Calculated properties

- ErTiSi in P4/nmm: r2SCAN mean Bader charge on erbium atoms 1.42 e, mean Bader charge on titanium atoms 0.84 e, mean Bader charge on silicon atoms -2.26 e
- Fe4Co in I4/m: r2SCAN mean Bader charge on iron atoms 0.06 e, mean Bader charge on cobalt atoms -0.26 e
- Cs3Th2PuSe6 in C2/m: r²SCAN+rVV10 mean Bader charge on cesium atoms 0.74 e, mean Bader charge on thorium atoms 2.12 e, mean Bader charge on plutonium atoms 1.50 e, mean Bader charge on selenium atoms -1.32 e
- YAg(CO3)2 in C2/c: r2SCAN mean Bader charge on silver atoms 0.72 e, mean Bader charge on yttrium atoms 2.36 e, mean Bader charge on carbon atoms 2.38 e, mean Bader charge on oxygen atoms -1.31 e